Simulation summary

We ran HSE06 on Rb$_{2}$Eu(CO$_{3}$)$_{2}$ (R$\bar{3}$m, No. 166) and found that its computed energy band gap is 2.77 eV.
When Ir2ZnGe (P4/mmm) is calculated with r²SCAN, the 5d orbital population per Ir atom (occupied states) is 8.3, the centre of gravity of the occupied Ir 5d states with respect to the Fermi energy is -3.51 eV, the 3d orbital population per Zn atom (occupied states) is 10, the centre of gravity of the occupied Zn 3d states with respect to the Fermi energy is -7.73 eV, the 4s orbital population per Ge atom (occupied states) is 1.4 and the centre of gravity of the occupied Ge 4s states with respect to the Fermi energy is -10.61 eV.
When RhSbSe$_{3}$ (Pnma, No. 62) is calculated with r²SCAN, the electron band mass is 0.64 m₀.
When Cr2Ni9Sn (P4/mmm) is calculated with r²SCAN, the nearest-neighbour Ni–Ni distance is 2.48 Å, the shortest Cr–Ni bond length is 2.49 Å and the shortest Ni–Sn bond length is 2.54 Å.
When Sc$_{3}$AgO (Pm$\bar{3}$m, No. 221) is calculated with r²SCAN, the reflectance at 450 nm is 39 %, the reflectance at 550 nm is 50 %, the reflectance at 633 nm is 43 % and the reflectance at 650 nm is 41 %.
We ran r²SCAN+rVV10 on Cs₂CePd₃S₆ (Fmmm, No. 69) and found that its palladium 4d band centre (filled states only, valence band top at zero) is -2.48 eV, its 3p orbital population per S atom (occupied states) is 4.6 and its sulfur 3p band centre (filled states only, valence band top at zero) is -2.38 eV.
We ran r²SCAN on Th$_{2}$In (I4/mcm, No. 140) and found that its DOS at the Fermi level is 0.81 per eV per atom.
When Ca$_{2}$ZnSbAs (P2$_{1}$/m, No. 11) is calculated with r²SCAN+rVV10, the average atomic basin volume of calcium from Bader analysis is 15.4 Å³, the average atomic basin volume of zinc from Bader analysis is 20.9 Å³, the average atomic basin volume of antimony from Bader analysis is 47.7 Å³ and the average atomic basin volume of arsenic from Bader analysis is 36.7 Å³.
When C$_{12}$H$_{10}$CdN$_{2}$O$_{8}$ (P2/c, No. 13) is calculated with r²SCAN+rVV10, the B/G ratio is 2.42, the speed of sound (longitudinal) is 4.19 km s⁻¹, the shear wave velocity is 2.16 km s⁻¹, the average speed of sound is 2.42 km s⁻¹, the Debye temperature θ$_{D}$ is 339 K and the minimum lattice thermal conductivity κ$_{min}$ is 1.0 W m-1 K-1.
When BiAlO$_{3}$ (R$\bar{3}$c, No. 167) is calculated with r²SCAN shifted to the HSE06 gap, the direct absorption onset at α = 1 μm⁻¹ is 3.69 eV, the computed absorption onset energy minus bandgap is 0.12 eV, the direct absorption onset at α = 10 μm⁻¹ is 3.85 eV, the direct absorption coefficient at 589 nm is 0.00 per μm and the ideal PCE at 0.5 μm absorber thickness (direct transitions only) is 0.6 %.
When PdPtAl$_{2}$ (P2$_{1}$, No. 4) is calculated with r²SCAN (remark: metallic, and in good metals electrons carry most of the heat), the B/G ratio is 2.28, the speed of sound (longitudinal) is 5.36 km s⁻¹, the shear wave velocity is 2.82 km s⁻¹, the average speed of sound is 3.15 km s⁻¹, the Debye temperature θ$_{D}$ is 386 K and the minimum lattice thermal conductivity κ$_{min}$ is 1.0 W m-1 K-1.
When Sr$_{2}$Ca$_{2}$Bi$_{2}$Se (I4/mmm, No. 139) is calculated with r²SCAN shifted to the HSE06 gap+SOC, the ordinary-ray index of refraction at a wavelength of 589 nm is 3.56 and the index of refraction for c-polarized light (589 nm) is 3.75.
We ran r²SCAN on TiW2Cr (F-43m) and found that its interband imaginary permittivity ε″ at 3 eV is 20 and its interband imaginary permittivity ε″ at 5 eV is 18.
We ran r²SCAN+U on Ba$_{2}$MoO$_{4}$ (Immm, No. 71) and found that its average Bader charge of Ba is 1.54 e, its average Bader charge of Mo is 2.27 e and its average Bader charge of O is -1.34 e.
We ran r²SCAN on Ni8Al2Sn (C2/m) and found that its reflectance at 450 nm is 49 %, its reflectance at 550 nm is 59 %, its reflectance at 633 nm is 62 % and its reflectance at 650 nm is 62 %.
We ran r²SCAN on Y$_{3}$Ru$_{2}$Ga$_{4}$ (C2/m, No. 12) and found that its average Bader charge of Y is 1.64 e, its average Bader charge of Ru is -1.46 e and its average Bader charge of Ga is -0.50 e.
When Zr2N2Se (Immm) is calculated with r²SCAN, the E_above_hull is 53 meV/atom, the E$_{coh}$ is 6.54 eV per atom and the ρ is 5.34 g/cm³.
When LaPoBr (Pnma) is calculated with r²SCAN+rVV10, the 5d orbital population per La atom (occupied states) is 1.8, the 4f orbital population per La atom (occupied states) is 0.2, the lanthanum 4f band centre (filled states only, valence band top at zero) is -1.72 eV, the 6p orbital population per Po atom (occupied states) is 4.5, the polonium 6p band centre (filled states only, valence band top at zero) is -1.64 eV and the 4p orbital population per Br atom (occupied states) is 5.3.
We ran HSE06 on K$_{3}$USi$_{2}$O$_{8}$ (P$\bar{3}$m1, No. 164) and found that its computed energy band gap is 4.00 eV.
When C$_{19}$H$_{15}$N$_{3}$O (P$\bar{1}$, No. 2) is calculated with HSE06, the computed energy band gap is 3.94 eV.
We ran r²SCAN on LaNiIn$_{4}$ (Cmcm, No. 63) and found that its N_5d(E$_{F}$) of La in states/(eV·La atom) is 0.52, its N_4f(E$_{F}$) of La in states/(eV·La atom) is 0.11, its N_3d(E$_{F}$) of Ni in states/(eV·Ni atom) is 0.37, its N_5s(E$_{F}$) of In in states/(eV·In atom) is 0.055 and its N_5p(E$_{F}$) of In in states/(eV·In atom) is 0.23.
When C₃H₃F₃LiNO₃S (P2₁/c) is calculated with r²SCAN+rVV10, the electron DOS effective mass is 10 m₀, the electron effective density of states (Nc) at 300 K is 8e+20 per cm³, the CB1–CB2 separation is 0.00 eV, the hole mass is 35 m₀, the density of states effective mass of holes is 16 m₀ and the N$_{v}$ at 300 K is 1.6e+21 per cm³.
When La$_{14}$YSc (P4/mmm, No. 123) is calculated with r²SCAN, the modulus of rigidity (G) is 11.6 GPa, the Young's modulus (Y) is 30.1 GPa, the Poisson's ratio (μ) is 0.30, the ρ is 6.00 g/cm³, the B is 24.6 GPa and the universal anisotropy index A^U is 1.2.
We ran r²SCAN+rVV10 on Y$_{2}$ScTe$_{4}$ (C2/m, No. 12) and found that its DOS at the Fermi level is 0.24 per eV per atom.